Calculated properties

ZrVCo (Imma) by PBEsol (remark: doubtful: the cell and its end members may not have kept one structure) → E_mix (ref. V2Co and Zr2Co, both I4/mcm) -66.74 meV atom⁻¹
Co2VZr3 (Fmm2, orthorhombic) by PBEsol (remark: doubtful: the cell and its end members may not have kept one structure) → E_mix (ref. V2Co and Zr2Co, both I4/mcm) 87.06 meV atom⁻¹
Co2V3Zr (Fmm2, orthorhombic) by r²SCAN-L (remark: doubtful: it includes the strain energy of another functional's geometry) → E_mix (ref. V2Co and Zr2Co, both I4/mcm) 77.42 meV atom⁻¹